First-principles data

cubic perovskite CsCdF3 (Pm-3m), +2% biaxial strain in the (001) plane by PBEsol -> energy relative to the unstrained structure 4.975 meV atom⁻¹, average in-plane normal stress (+ tensile, − compressive) 2.190 GPa
rocksalt lead(II) sulfide, +3% equibiaxial strain in (001) by r²SCAN -> energy relative to the unstrained structure 19.86 meV atom⁻¹, average in-plane normal stress (+ tensile, − compressive) 3.723 GPa
AlBAs2 (R3m), +0.8% equibiaxial strain in (0001) by MACE-MPA-0 (machine-learned potential) -> energy relative to the unstrained structure 1.029 meV atom⁻¹, average in-plane normal stress (+ tensile, − compressive) 1.056 GPa
NiSi3P4 (I-42m), -1.5% equibiaxial strain in (001) by LDA -> energy relative to the unstrained structure 4.532 meV atom⁻¹, average in-plane normal stress (+ tensile, − compressive) -2.926 GPa
ScGaN2 (R-3m), +1% biaxial strain in the (0001) plane by PET-MAD-S 1.6 (machine-learned potential) -> energy relative to the unstrained structure 3.403 meV atom⁻¹, average in-plane normal stress (+ tensile, − compressive) 5.187 GPa
PtCu3 (Pm-3m), uniaxial strain ε = +2.4% along [001] by MEAM (force field) -> energy relative to the unstrained structure 1.821 meV atom⁻¹, tension-positive uniaxial stress 1.976 GPa
ordered Sc0.5Al0.5N (P-4m2), biaxially strained by -2.4% in the (001) plane, cell otherwise fixed by PBEsol -> energy relative to the unstrained structure 16.84 meV atom⁻¹, average in-plane normal stress (+ tensile, − compressive) -9.517 GPa
white tin (tin), biaxially strained by +4.5% in the (001) plane, cell otherwise fixed by GFN1-xTB (tight binding) -> energy relative to the unstrained structure 66.70 meV atom⁻¹, average in-plane normal stress (+ tensile, − compressive) 9.655 GPa
NaYSe2 (R-3m), -1.6% biaxial strain in the (0001) plane by revPBE -> energy relative to the unstrained structure 4.067 meV atom⁻¹, average in-plane normal stress (+ tensile, − compressive) -1.527 GPa
HfSiC2 (P-4m2), -2% equibiaxial strain in (001) by PET-MAD-S 1.6 (machine-learned potential) -> energy relative to the unstrained structure 6.765 meV atom⁻¹, average in-plane normal stress (+ tensile, − compressive) -4.418 GPa
NaNCO (R3m), -1% equibiaxial strain in (11-20) by r²SCAN -> energy relative to the unstrained structure 0.859 meV atom⁻¹, average in-plane normal stress (+ tensile, − compressive) -0.768 GPa
L12 LaPd3, biaxially strained by -3.6% in the (001) plane, cell otherwise fixed by PET-OMAD-S (machine-learned potential) -> energy relative to the unstrained structure 82.44 meV atom⁻¹, average in-plane normal stress (+ tensile, − compressive) -18.16 GPa
B3 aluminium phosphide, [110], [001] shear strain component = +2.4% by GFN1-xTB (tight binding) -> energy relative to the unstrained structure 1.865 meV atom⁻¹, shear stress component 1.166 GPa
Ruddlesden-Popper barium orthostannate (I4/mmm), uniaxial strain ε = +0.8% along [001] by optB88-vdW -> energy relative to the unstrained structure 0.504 meV atom⁻¹, tension-positive uniaxial stress 1.157 GPa
GaBP2 (R3m), uniaxial strain ε = +1.5% along [11-20] by PET-MAD-S 1.6 (machine-learned potential) -> energy relative to the unstrained structure 1.905 meV atom⁻¹, tension-positive uniaxial stress 2.647 GPa
fcc La (Fm-3m), +2% biaxial strain in the (001) plane by PBE (remark: doubtful) -> energy relative to the unstrained structure 3.128 meV atom⁻¹
c-boron nitride, -1.5% equibiaxial strain in (001) by GFN1-xTB (tight binding) -> energy relative to the unstrained structure 7.189 meV atom⁻¹, average in-plane normal stress (+ tensile, − compressive) -13.33 GPa
iridium, [001], [110] shear strain component = +4.5% by PET-OMat-S (machine-learned potential) -> energy relative to the unstrained structure 23.22 meV atom⁻¹, shear stress component 11.40 GPa
brucite (MgH2O2), [11-20], [1-100] shear strain component = +3.6% by r²SCAN+D3(BJ) -> energy relative to the unstrained structure 2.078 meV atom⁻¹, shear stress component 2.388 GPa
Ag (Fm-3m), +4.5% shear strain between [001] and [110] by r²SCAN (remark: doubtful) -> energy relative to the unstrained structure 2.308 meV atom⁻¹
hexagonal diamond Si (P63/mmc), +2% biaxial strain in the (0001) plane by SCAN -> energy relative to the unstrained structure 11.94 meV atom⁻¹, average in-plane normal stress (+ tensile, − compressive) 4.706 GPa
B2 CoAl (Pm-3m), +2.25% uniaxial strain along [110], other dimensions held by SevenNet-l3i5 (machine-learned potential) -> energy relative to the unstrained structure 5.530 meV atom⁻¹, tension-positive uniaxial stress 6.579 GPa
dibarium nitride (R-3m), biaxially strained by +3% in the (0001) plane, cell otherwise fixed by PBEsol (remark: doubtful) -> energy relative to the unstrained structure 11.18 meV atom⁻¹
layered LiCoO2 (R-3m), +1.5% biaxial strain in the (0001) plane by PBEsol -> energy relative to the unstrained structure 4.355 meV atom⁻¹, average in-plane normal stress (+ tensile, − compressive) 6.218 GPa